Computed values

Compound & Space group & Case & Functional & Remark & Result \\
\hline
dissociative ionization of gaseous InCl(OH₂) by electron impact to give InCl + H₂O⁺ + 2 e⁻ & - & - & B2GP-PLYP-D3(BJ)//ωB97X-D3(BJ) & not checked against measurements & thermochemical onset at 0 K 12.84 eV \\
bare Al(111) slab & - & Al atom (bonded to 2 C and Cl) of intact adsorbed AlMe2Cl, coverage 0.91 per nm² & r²SCAN on r²SCAN+rVV10 geometries & - & Bader effective charge of aluminum in the ground state 1.97 e; Al Bader charge (core-hole state, incl. hole charge) 1.33 e; screening electrons gained by the adsorbate with the core hole (Bader count, which overstates charge transfer) 1.21 \\
Ga₂O₃ in the amorphous state & - & O atom (bonded to 3 Ga; 3.94 Å from the defect) at an O vacancy (charge +2; the missing O was bonded to 3 Ga; nearest metals Ga at 1.8 Å, Ga at 2.2 Å, Ga at 2.4 Å, Ga at 2.4 Å and Ga at 3.2 Å) & r²SCAN & not checked against measurements; a learned potential made the glass; includes a lasting rearrangement of the glass; without the cell's charged background, about 0.2 eV higher per unit of positive charge; with the core hole its sign may differ & ΔEB(O 1s, initial state) with respect to the pristine-film O average 0.26 eV; initial-state O 1s core-level binding energy shift relative to the same atom in the defect-free structure 0.47 eV \\
amorphous In-Ga-Zn-O (In:Ga:Zn = 1:3:2) & - & O atom (bonded to 2 Ga and 1 Zn; 3.38 Å from the defect) at an O vacancy (charge +2; the missing O was bonded to 1 In, 1 Ga and 1 Zn; nearest metals Zn at 2.4 Å, In at 2.5 Å, Ga at 2.8 Å, Zn at 3.1 Å and Zn at 3.3 Å) & LAK on r²SCAN geometries & such values missed their lab check; a learned potential made the glass & ¹⁷O quadrupolar coupling constant C_Q 3.76 MHz \\
Al₃V & I4/mmm & aluminum self-interstitial, D022 structure & GGA-PBEsol & the same calculation in r2SCAN missed its lab check on diffusion in compounds & basal-plane migration energy 0.77 eV; Q⊥c (formation plus migration), stoichiometric crystal at 300 °C 5.77 eV \\
InGaZnO₄ quenched into the amorphous state at 3 K ps⁻¹ & - & Zn atom (bonded to 4 O; 2.54 Å from the defect) at interstitial H (charge +1; as a hydroxyl; nearest metals Ga at 2.3 Å, Zn at 2.4 Å, Zn at 2.5 Å, Ga at 2.6 Å and Zn at 3.2 Å) & r²SCAN & not checked against measurements; a learned potential made the glass; without the cell's charged background, about 0.2 eV higher per unit of positive charge; with the core hole its sign may differ & ΔEB(Zn 1s, initial state) with respect to the pristine-film Zn average 0.29 eV; initial-state Zn 1s core-level binding energy shift relative to the same atom in the defect-free structure -0.02 eV \\
GaAs & - & gallium–arsenic divacancy (V_Ga–V_As), charge -1, spin 1/2, about Cs symmetry, nucleus: Ga with 4 As at 2.46 Å, 4.03 Å from the atom with the most spin, mean of 2 alike & r²SCAN on HSE06 geometries & this charge is never the stable one; the isotropic part lacks core polarization; in a test radical the isotropic part was over 25% off the all-electron value & isotropic hf interaction constant a of ⁶⁹Ga 76.1 MHz; axial hyperfine coupling constant b of ⁶⁹Ga (with A∥ = a + 2b) 4.90 MHz \\
substitutional Sn on the Cu sublattice at the (211) twin boundary in θ-CuAl₂ & - & one solute atom per 0.74 nm² & GGA-PBEsol & not checked against measurements; a lower, rearranged form isn't counted & Rice-Wang change in work of separation per solute atom, solute at its most stable site on either fracture surface (negative if embrittling) -2.07 eV \\
PtAl & P213 & free-standing 0.61 nm diameter [110] nanowire, 14 atoms per repeat, as Al7Pt7, 300 K, current along the wire & r²SCAN & not checked against measurements; partly reconstructed from the ideal cut & ballistic conductance at -0.2 eV relative to the Fermi level 2.81 G₀; ballistic conductance at -0.1 eV relative to the Fermi level 1.82 G₀; ballistic conductance at +0.1 eV relative to the Fermi level 1.39 G₀; ballistic conductance at +0.2 eV relative to the Fermi level 3.06 G₀ \\
adsorbed Al atom (Al_ad) on free-standing monolayer 1T-SnSe₂ & - & - & r²SCAN+rVV10 & depends on the cell's size; not checked against measurements & formation energy of the neutral defect relative to bulk fcc Al -0.55 eV \\
Pt(111) surface carrying 22.5 adsorbed oxygen atoms per nm², with no termination before adsorption & - & 0.80 nm² cell & r²SCAN+rVV10 & a rebuilt layer, which a real surface needn't reach; from a provisional projection; r2SCAN+rVV10's magnetism here may be an artefact & back-bond strength as mean ICOHP before modification, Pt–Pt bonds that stay intact at surface Pt bonding to 1 added O -1.04 eV; mean ICOHP of the intact Pt–Pt back bonds after modification, for surface Pt bonded to 1 added O -1.10 eV \\
H-terminated Si(110) (one H per top Si atom) with 0.8 H per nm² replaced by Cl & - & reaction H(surface) + HCl(g) → Cl(surface) + H2(g), 1.25 nm² cell & rev-vdW-DF2//r²SCAN+rVV10 & r2SCAN+rVV10 missed its lab check on metals & coverage-averaged reaction energy, 0 → this coverage -0.84 eV \\
gas-phase negative ion formation via e⁻ + SnFCl₂ → SnCl₂⁻ + F & - & - & CCSD(T)//ωB97X-D3(BJ) & not checked against measurements & thermochemical onset at 0 K 1.28 eV \\
Ta & P42/mnm & dissolved Cu & optB86b-vdW on r²SCAN geometries & the same calculation in r2SCAN missed its lab check & equilibrium activation energy for diffusion by the interstitial mechanism, relative to its most stable site 3.09 eV \\
additional beryllium atom in the amorphous InGaZnO₄ matrix & - & Fermi level at mid-gap & PBEsol on r²SCAN geometries & not checked against measurements; a learned potential made the glass & ground-state charge state 2 e \\
reaction S(OH)(g) + e⁻ → S⁻(g) + OH(g) & - & - & PBE0-D3(BJ)//ωB97X-D3(BJ) & not checked against measurements & thermochemical onset at 0 K 1.24 eV \\
gaseous NiH(OH)Cl2 & - & - & PW6B95-D3(BJ)//ωB97X-D3(BJ) & spin-contaminated; a species has a lower, rearranged form & ET − ES -0.4 kJ/mol \\
adsorbate-free Cu(111) surface & - & ordered monolayer of the phosphonic acid C18H39O3P (R-PO(OH)2 → RPO3H* + ½ H2, R = octadecyl), 3.64 molecules per nm², 1 per cell & BEEF-vdW on rev-vdW-DF2 geometries & not checked against measurements & monolayer formation energy per molecule from the uncoated substrate and the vapor (negative values favorable) -1.87 eV; work function of the bare surface 4.98 eV \\
gas-phase dissociation ZnMeEt → ZnMe + C2H5 & - & - & B2GP-PLYP-D3(BJ)//ωB97X-D3(BJ) & not checked against measurements & bond cleavage energy at 0 K 2.82 eV \\
gaseous PClBr2 & - & name: dibromochlorophosphine & binary-encounter-Bethe (BEB) theory on Hartree-Fock orbitals with an ωB97M-V threshold & not checked against measurements & total electron-impact ionization cross section at 100 eV 12.9 Å²; total electron-impact ionization cross section at 200 eV 9.75 Å²; total electron-impact ionization cross section at 500 eV 5.48 Å²; total electron-impact ionization cross section at 1000 eV 3.26 Å² \\
O at the (11-21)[1-100] symmetric tilt grain boundary in hcp Ru & - & interstitial, 1.19 solute atoms per nm² & r²SCAN & - & d_min(O-Ru) 1.93 Å; Bader charge of the O solute -0.99 e; segregation-induced normal expansion of the grain boundary, relative to the undecorated boundary 0.06 Å \\
NH₃-assisted Si(OH)₃-N(SiH₃)₂ + H2O reaction (aqueous Si–N cleavage, silicon nitride cluster model) & - & 3 further explicit waters, etchant at 1 mol/L, associative path & r²SCAN-D4/SMD//B3LYP-D4 & this method missed its lab check; ωB97M-V's Si-N barriers are far below those from measured etch rates & overall free-energy barrier ΔG‡ (25 °C, largest climb from the reactants or any earlier minimum) 61.0 kJ/mol; base-10 logarithm of the per-bond Eyring rate in s⁻¹ at 25 °C and an etchant concentration of 1 mol L⁻¹ 2.1 \\
wurtzite-type AlN with gallium substituted on 16.7% and gadolinium on 16.7% of the cation sites & - & stress-free, one quasi-random Al32Ga8Gd8N48 cell, single domain & GGA-PBEsol & not checked against measurements & piezoelectric tensor element e33 1.58 C/m²; piezoelectric tensor element e31 -0.62 C/m²; piezoelectric tensor element e15 -0.40 C/m²; clamped-film piezoelectric coefficient e31,f -1.24 C/m² \\
Co at the Σ5 (001) twist grain boundary in fcc Rh & - & one solute atom per 0.72 nm² & GGA-PBEsol & the same calculation in r2SCAN missed its lab check & energy change on moving the solute from a substitutional site in bulk Rh to the most stable segregation site -0.14 eV \\
Zr₂InC MAX phase & P6₃/mmc & r2SCAN structure & r²SCAN with spin–orbit coupling & - & vF (Fermi-surface average) 6.48 ×10⁵ m/s \\
hexagonal La₂O₃ & P-3m1 & hydrogen–hydrogen complex (Hᵢ–Hᵢ), charge -1, spin 1/2, about C2 symmetry, nucleus: H with 6 O at 2.46 to 2.47 Å and 6 La at 2.71 to 2.77 Å, part of the defect and with the most spin & PBEsol on HSE06 geometries & this charge is never the stable one & ¹H isotropic hyperfine coupling constant 939 MHz; ¹H anisotropic hyperfine constant b (A∥ = a + 2b) 1.92 MHz; integrated spin magnetization in the atom's Voronoi volume 0.551 electrons \\
Ti-substituted Pca2₁ Hf₀.₅Zr₀.₅O₂, 6.25% of cation sites & - & (111) film at -2% biaxial strain, one quasi-random Hf15Zr15Ti2O64 cell, single domain, axis 1 the long one and 3 along the polarization as counted from fluorite & DFT-LDA & not checked against measurements & elastic modulus C11 454 GPa; elastic modulus C22 416 GPa; elastic modulus C33 380 GPa; elastic modulus C23 142 GPa; elastic modulus C13 148 GPa; elastic modulus C12 196 GPa \\
ZnF₂ surface with (110) orientation & - & reaction ZnI* + F* → Zn vacancy + ZnFI(g) at a top Zn atom (originally bonded to 5 F), 1.65 nm² cell & rev-vdW-DF2//r²SCAN+rVV10 & not checked against measurements & etch product desorption energy 2.72 eV \\
beta-Si₃N₄ & - & phosphorus dopant on a nitrogen site, in its lowest form at each charge & DD-r²SCAN & not checked against measurements & relaxation volume of the defect with charge 0 11.1 Å3; dE_f/dε for biaxial strain in the (001) plane, tension positive, q = 0 -263 meV/%; lowest slope of formation energy vs. tensile strain among defect orientations, uniaxial stress along [100], charge 0 -204 meV/%; highest slope of formation energy vs. tensile strain among defect orientations, uniaxial stress along [100], charge 0 77 meV/% \\
4H-SiC & P63mc & V on C's site, 4H polytype, quasi-cubic (k) C site, charge +3, V relaxed off the site, like an interstitial beside a vacancy & HSE & from a small supercell, whose images affect the defect strongly & minimum vanadium–carbon separation within the combined coordination environment of V and its starting site 1.99 Å; V–C bond-stretching force constant (closest C atom among the neighbours of V and of its original site) 10.7 eV/Å²; interatomic distance from V to each of its 2nd to 3rd nearest C among the neighbours of V and of its original site 2.01 Å; spring constant for stretching between vanadium and each of the 2nd through 3rd closest carbon atoms adjacent to it or to its initial position 10.0 eV/Å²; interatomic distance from V to each of its 3 nearest Si among the neighbours of V and of its original site 2.26 Å; longitudinal force constant between V and each of the 3 nearest Si atoms neighboring it or its starting site 13.9 eV/Å² \\
adsorbate-free amorphous Al₂O₃ & - & reaction Hf(NEtMe)4 → Hf(NEtMe)3* + NEtMe* (Hf(NEtMe)4 = tetrakis(ethylmethylamido)hafnium), 1.11 nm² cell, gas at 10 Pa & transition-state theory on r²SCAN+rVV10 & this method missed its lab check on sticking probabilities; an unconfirmed saddle; crowded by its periodic images; one patch of a glass that a learned potential made; with estimated vibrations & log10 of the rate constant of the reverse reaction in s⁻¹ at 250 °C 12.2 \\
α-cristobalite SiO₂(101) surface with 4.9 single silanol groups per nm² & - & Si atom (in Cl3Si; bonded to 3 Cl, and to O of the surface) of the adsorbed product of the step O-SiMe3* + SiCl4 → O-SiCl3* + SiMe3Cl (earlier: SiMe3(NMe2) binds at O-H and loses NMe2 as HNMe2), coverage 0.61 per nm² & PBEsol ΔSCF on r²SCAN+rVV10 geometries & its lab check passed, but had no case like this; the product may have lower forms & Si 2p3/2 binding energy (referenced to the vacuum level of the adsorbate-free surface, calibrated to one measured line) 109.33 eV; Si 2p3/2 CLS relative to the substrate component 0.93 eV \\